First-principles data

With HSE06 on r2SCAN geometries, we obtain for an O atom (bonded to 1 Ga and 2 Zn; 3.26 Å from the defect) at interstitial H (charge -1; as a hydroxyl; nearest metals Ga at 2.5 Å, Zn at 2.6 Å, Zn at 2.6 Å, Zn at 2.9 Å and Ga at 2.9 Å) in amorphous In-Ga-Zn oxide (In:Ga:Zn = 1:1:4) (remark: such values missed their lab check; a learned potential made the glass; it may ionize in a larger cell; metals trap two of the electrons, and in HSE06 such forms are almost never as stable as charge +1) a ¹⁷O C_Q of 5.14 MHz.
Calculations on an O atom (bonded to 4 In; 2.86 Å from the defect) at interstitial H (charge -1; as a hydroxyl; nearest metals Zn at 2.4 Å, In at 2.6 Å, In at 2.6 Å, In at 2.7 Å and In at 2.9 Å) in amorphous indium-zinc oxide (5:1 In:Zn) with r2SCAN (remark: such values missed their lab check; a learned potential made the glass; metals trap two of the electrons, and in HSE06 such forms are almost never as stable as charge +1; includes a lasting rearrangement of the glass) yield a ¹⁷O C_Q of -2.45 MHz and an asymmetry parameter η of the electric field gradient tensor of 0.28.